Simulation summary

A surface O atom (bonded to 2 Hf, and to W of the adsorbate; 0.6 Å below the adsorbate-free surface's top heavy atom) beside intact adsorbed WCl6 on hydroxylated (1̄11) surface of monoclinic HfO₂ with 2.3 terminal and 2.3 bridging OH groups per nm² (θ = 0.76 nm⁻²) was studied in r2SCAN ΔSCF on r2SCAN+rVV10 geometries (remark: its lab check passed, but had no case like this; at best metastable, as a reacted form is lower; a bond of the surface opens), where its O 1s BE (vs. E_vac of the adsorbate-free surface, one-point calibration to experiment) equals 536.52 eV, its O 1s CLS relative to the substrate component equals 1.32 eV, its ΔBE_initial(O 1s) vs. substrate peak equals 1.79 eV and its screening component of the substrate-referenced oxygen 1s binding-energy shift equals -0.47 eV.